{"compound": "GaAl5P3Sb3", "space_group": "Cm, no. 8", "system": "+2% [010] uniaxial strain", "method": "DFT-LDA", "largest P–ligand distance in the first coordination shell [Å]": 2.475, "strain averaged over the two transverse directions [%]": -0.506}
{"compound": "In4PAs2Sb", "space_group": "Pm", "system": "+0.75% biaxial strain in the (001) plane", "method": "DFT (PBEsol)", "largest P–ligand distance in the first coordination shell [Å]": 2.627, "out-of-plane strain ε⊥ for the (001) orientation [%]": -0.473}
{"compound": "maricite-type NaMnPO4", "method": "r2SCAN meta-GGA", "remark": "not the ground state", "largest P–ligand distance in the first coordination shell [Å]": 1.556}
{"compound": "Ga4PAsSb2", "space_group": "Cm", "system": "-3% biaxial strain in the (001) plane", "method": "DFT (PBE)", "largest P–ligand distance in the first coordination shell [Å]": 2.430, "out-of-plane strain ε⊥ for the (001) orientation [%]": 2.104}
{"compound": "P", "space_group": "Cmce, no. 64", "system": "-0.5% biaxial strain parallel to (010)", "method": "PBE+D3(BJ)", "largest P–ligand distance in the first coordination shell [Å]": 2.254, "out-of-plane strain ε⊥ for the (010) orientation [%]": 0.033}
{"compound": "Al2Ga2PSb3", "space_group": "Amm2", "system": "at 1.5 GPa", "method": "DFT (PBEsol)", "largest P–ligand distance in the first coordination shell [Å]": 2.464, "volumetric strain [%]": -2.403}
{"compound": "GaAlPAs", "space_group": "Pmm2, no. 25", "system": "+0.5% biaxial strain parallel to (001)", "method": "DFT (PBEsol)", "largest P–ligand distance in the first coordination shell [Å]": 2.385, "out-of-plane strain ε⊥ for the (001) orientation [%]": -0.486}
{"compound": "In2Ga2PSbAs2", "space_group": "C2, no. 5", "system": "+1.5% [010] uniaxial strain", "method": "DFT (PBE)", "largest P–ligand distance in the first coordination shell [Å]": 2.595, "strain averaged over the two transverse directions [%]": -0.471}
{"compound": "ordered In0.25Al0.75P", "space_group": "Pm, no. 6", "system": "under an applied pressure of 1.5 GPa", "method": "DFT (PBEsol)", "largest P–ligand distance in the first coordination shell [Å]": 2.520, "volumetric strain [%]": -1.762}
{"compound": "In5N2P3", "space_group": "Imm2, no. 44", "system": "-2.25% [100] uniaxial strain", "method": "DFT (PBEsol)", "largest P–ligand distance in the first coordination shell [Å]": 2.551, "strain averaged over the two transverse directions [%]": 0.636}
{"compound": "monoclinic WP2", "system": "-0.5% biaxial strain parallel to (001)", "method": "DFT (PBE)", "largest P–ligand distance in the first coordination shell [Å]": 2.776, "out-of-plane strain ε⊥ for the (001) orientation [%]": 0.324}
{"compound": "PbGePBr", "space_group": "Pmn21", "method": "rev-vdW-DF2", "largest P–ligand distance in the first coordination shell [Å]": 2.449}
{"compound": "Ga4PAs2Sb", "space_group": "Pm", "system": "-0.5% biaxial strain in the (100) plane", "method": "DFT (PBEsol)", "largest P–ligand distance in the first coordination shell [Å]": 2.435, "out-of-plane strain ε⊥ for the (100) orientation [%]": 0.247}
{"compound": "AlGa2P3O12", "space_group": "C2, no. 5", "system": "+1% [010] uniaxial strain", "method": "DFT (PBE)", "largest P–ligand distance in the first coordination shell [Å]": 1.548, "strain averaged over the two transverse directions [%]": -0.185}
{"compound": "FeNiBP", "space_group": "Pm, no. 6", "system": "under an applied pressure of 6 GPa", "method": "DFT (PBEsol)", "largest P–ligand distance in the first coordination shell [Å]": 2.327, "volumetric strain [%]": -2.347}
{"compound": "B2NP", "space_group": "Cmm2", "method": "PBE+D3(BJ)", "largest P–ligand distance in the first coordination shell [Å]": 1.858}